Computed values

| crystal | system | functional | remark | log10 of net reaction events per site per second at 150 °C, disregarding competing reactions | log10 of net reaction events per site per second at 250 °C, disregarding competing reactions | log10 of net reaction events per site per second at 350 °C, disregarding competing reactions |
|---|---|---|---|---|---|---|
| a-SiO2 with a surface OH coverage of 4.1 per nm² | reaction O-H* + Hf(MeCp)2Me2 → O-Hf(MeCp)2Me* + CH4 (Hf(MeCp)2Me2 = dimethylbis(methylcyclopentadienyl)hafnium) at a full inhibitor layer of bis(dimethylamino)dimethylsilane (bound by SiMe2(NMe2)2 + H* → SiC4H12N* + C2H7N; 2.1 per nm²), less one molecule per cell,, 1.45 nm² cell, gas at 10 Pa | transition-state theory on rev-vdW-DF2//r²SCAN+rVV10 | not checked against measurements; one patch of a glass that a learned potential made; the reference layer relaxed to a lower form; the slab has a lower form; with estimated vibrations | -4.5 | -4.1 | -3.9 |